## hydrolysis of the Si-Si bond in SiH(SiH3)2-SiH3 (a cluster model of silicon) in aqueous solution, microsolvated by 2 additional waters, in pure water, direct adduct-free channel
DLPNO-CCSD(T)/CBS//B3LYP-D4 plus ωB97M-V/SMD solvation results
remark: this method missed its lab check
Gibbs energy of the reactant complex relative to the separated reactants (25 °C): 26.6 kJ/mol
Gibbs energy of the transition state relative to the separated reactants (Si-O forms, Si-Si breaks and H transfer, 25 °C): 169.2 kJ/mol
Gibbs energy of the product complex relative to the separated reactants (25 °C): -21.1 kJ/mol

## bixbyite In2O3, Mg(In)–V(O) center, In site surrounded by 6 O atoms averaging 2.19 Å away, m_tot(q = +2) = 1 μB, m_tot(q = +1) = 0 μB, q = +1 not in its ground-state configuration
DFT-r2SCAN results
remark: one charge would lose its carrier to a band; depends on the cell's size; the host also self-traps holes; from an extrapolated curve; such barriers missed their lab check, and real ones can be far lower
Marcus capture barrier (hole capture at charge +1): 0.29 eV

## ML HfSe2/ML Ga2Se3 vdW heterostructure (Ga2Se3 in the polar α-In2Se3 phase), (1×1)/(1×1) heterostructure, polar layer lattice-matched by strain and polarized away from the HfSe2 on its six-coordinate side
r2SCAN+rVV10 results
remark: not checked against measurements
electrostatic potential step (vacuum above minus below): -1.283 V

## HfO2 in Pca21, point defect Ti(Hf), charge +1, spin 1/2, about C1 symmetry, nucleus: Ti with 7 O at 1.89 to 2.26 Å, part of the defect, 2.14 Å from the atom with the most spin
DD-PBE0 on HSE06 geometries results
remark: a lower, rearranged state exists; the electron may be partly the host's own
net spin on the atom (in its Voronoi cell): -0.037 electrons

## sinoite (Si2N2O), point defect Ni(Si), charge +1, spin 5/2, about C1 symmetry, nucleus: Si with 1 O at 1.61 Å and 3 N at 1.71 to 1.75 Å, 3.04 Å from the atom with the most spin, mean of 2 alike
DFT-HSE06 results
net spin on the atom (in its Voronoi cell): 0.006 electrons
net s spin on the atom (in its PAW sphere): -0.003 electrons
net p spin on the atom (in its PAW sphere): -0.006 electrons
net d spin on the atom (in its PAW sphere): 0.006 electrons

## Rh in Fm-3m, randomly placed Ru atoms on Rh sites, concentration of 5.8 per 100 host sites, no thermal vibrations, isotropic average
LDA + Kubo-Greenwood on PBEsol geometries results
remark: the extrapolation to zero broadening is over 20% unsure
residual resistivity: 2.8 μΩ cm
residual resistivity per defect concentration: 0.49 μΩ cm per % of sites

## wurtzite-structure AlN containing 12.5 at.% strontium and 12.5 at.% tin relative to total cations, 0 GPa, one Al36Sr6Sn6N48 quasirandom supercell, spatially uniform +P to −P switching through P6_3/mmc
r2SCAN+rVV10 results
remark: not checked against measurements
switching barrier: 278.4 meV per formula unit
energy of the reversed state relative to the start, with the dopants left in place: -15.7 meV per formula unit
spontaneous polarization (half the charge switched along c): 122.2 μC/cm²

## a-In–Ga–Zn–O with cation ratio In:Ga:Zn = 2:1:3, O atom (bonded to 1 In, 1 Ga and 2 Zn; 3.93 Å from the defect) at interstitial H (charge +1; as a hydroxyl; nearest metals Zn at 2.5 Å, Zn at 2.5 Å, Zn at 2.6 Å, In at 2.7 Å and In at 3.2 Å)
DFT-r2SCAN results
remark: not checked against measurements; a learned potential made the glass; includes a lasting rearrangement of the glass; without the cell's charged background, about 0.2 eV higher per unit of positive charge; with the core hole its sign may differ
initial-state O 1s binding-energy shift (relative to its element's mean in the defect-free film): 0.60 eV
initial-state O 1s binding-energy shift (relative to the same atom without the defect): 0.03 eV